Q: What does r²SCAN+U give for cobalt(II) metavanadate in C2/c, monoclinic?
A: The bulk elastic modulus is 67 GPa.

Q: What does HSE06 give for Fr₂CuCrS₄ in Fddd, orthorhombic?
A: The computed band gap is 0.85 eV.

Q: What does r2SCAN give for Mg6Rh5Au in Cmmm?
A: The ε1 at 633 nm is -9.4 and the imaginary part of the relative permittivity at 633 nm is 16.

Q: What does HSE06 give for SmHIBr in R3m (remark: 4f levels left out)?
A: The computed minimum direct band gap is 4.28 eV, the bandgap calculated with spin–orbit coupling (SOC) is 3.83 eV and the computed minimum vertical band gap in the presence of SOC is 4.05 eV.

Q: What does r²SCAN shifted to the HSE06 gap give for NaYW₂O₈ in I-4, tetragonal?
A: The long-wavelength limit of the optical refractive index n∞ is 2.01, the electronic part of the relative permittivity (εel) is 4.04, the refractive index at 589 nm is 2.05, the birefringence Δn at long wavelengths is 0.049, the birefringence at 589 nm is 0.053 and the Abbe's number is 36.

Q: What does r2SCAN give for CuFeO in P4/nmm, tetragonal?
A: The E_form is -0.67 eV atom⁻¹.

Q: What does r²SCAN+rVV10 give for KEuZnS3 in Cmcm?
A: The spontaneous magnetization is 0.47 T and the Fermi-level spin polarization is 100 %.

Task: estimate the r2SCAN result for NbCrPd₁₄ in P4/mmm, tetragonal.
Answer: Nb 4d contribution to N(EF) in states per eV per Nb atom 0.68, Cr 3d contribution to N(EF) in states per eV per Cr atom 1.47 and Pd 4d contribution to N(EF) in states per eV per Pd atom 0.93

Task: estimate the r2SCAN result for BaSr₇Nb₈O₂₄ in Pm-3m, cubic.
Answer: wavelength of the dip in R(λ) 510 nm and reflectance R(λ_dip) 0.0 %

Q: What does r2SCAN give for Pd₄Au₃Al₂ in C2/m, monoclinic?
A: The E_form is -0.48 eV atom⁻¹.

Task: estimate the r²SCAN+rVV10 result for C₁₃H₉N₃O₂ in P2₁, monoclinic.
Answer: volume 9.4 A^3/atom

Task: estimate the r2SCAN result for Hf₂Ni in C2/m, monoclinic.
Answer: unscreened free-carrier plasma energy ħω_p 2.93 eV, unscreened plasma energy (minimum over polarisation directions) 2.48 eV, lowest plasmon frequency 15.76 eV, Q_LSP (−ε′/ε″) at 633 nm 0.09, fraction of incident sunlight absorbed by an opaque specimen 42 % and visible light transmission (VLT) through a 10 nm film 22 %

Task: estimate the r2SCAN result for CaMg₆Ga₂ in P4/mmm, tetragonal.
Answer: DOS at the Fermi level 0.33 per eV per atom

Q: What does r²SCAN+U give for KPuSn2F8 in P-1?
A: The energy above the hull (EAH) is 74 meV/atom and the ρ_calc is 5.17 g cm⁻³.

Task: estimate the HSE06 result for KCeBr₃ in C2/m, monoclinic.
Answer: computed band gap 1.00 eV

Q: What does r²SCAN+rVV10 shifted to the HSE06 gap give for C₁₁H₈N₂OPbS in P-1, triclinic?
A: The long-wavelength limit of the optical refractive index n∞ is 1.99, the electronic part of the relative permittivity (εel) is 3.95, the refractive index at 589 nm is 2.09, the birefringence Δn at long wavelengths is 0.476, the birefringence at 589 nm is 0.555 and the Abbe's number is 12.

Q: What does r²SCAN+rVV10 give for Ba2Ag4Sb3As in P-4m2?
A: The ε2 at 3 eV excluding the intraband (Drude) term is 14 and the ε2 at 5 eV excluding the intraband (Drude) term is 6.8.

Task: estimate the r2SCAN result for NiCo₈S₈ in Fm-3m, cubic (remark: With all its spins parallel, the crystal lies 1.8 meV per spin above this order in r2SCAN, which is far less than in the model. So its spins don't follow the model, and none of these values can be relied on).
Answer: average spin moment per Co atom including induced moments 0.34 μB

Task: estimate the r2SCAN result for Sr₃Zn₄Ga₄ in Immm, orthorhombic.
Answer: minimum Zn–Ga interatomic distance 2.53 Å, minimum Sr–Ga interatomic distance 3.32 Å and minimum Sr–Zn interatomic distance 3.35 Å

Q: What does r2SCAN give for La₂Ni₂Sn in C2/c, monoclinic?
A: The Ni quadrupolar coupling magnitude is 29.4 MHz, the position of the highest-frequency peak in the nickel NQR spectrum is 15.2 MHz, the Vzz at the Sn nucleus is 5.34 ×10²¹ V/m² and the asymmetry parameter η of the Sn EFG tensor is 0.34.

Q: What does r2SCAN give for elemental phosphorus in Imma, orthorhombic?
A: The E_form is 0.10 eV atom⁻¹.
In experiments on P (red), the formation enthalpy is -18 kJ/mol (298 K, relative to white phosphorus).

Q: What does r²SCAN+rVV10 give for NbPd2Se3 in P21/m?
A: The ε2 at 3 eV excluding the intraband (Drude) term is 13 and the ε2 at 5 eV excluding the intraband (Drude) term is 6.8.

Q: What does HSE06 give for K₃Cd₂Cl₇ in I4/mmm, tetragonal?
A: The computed band gap is 3.95 eV.

Task: estimate the r2SCAN result for TiVFe in Cmcm.
Answer: V quadrupolar coupling magnitude 1.67 MHz, position of the highest-frequency peak in the vanadium NQR spectrum 0.326 MHz, Vzz at the Fe nucleus -1.65 ×10²¹ V/m² and asymmetry parameter η of the Fe EFG tensor 0.02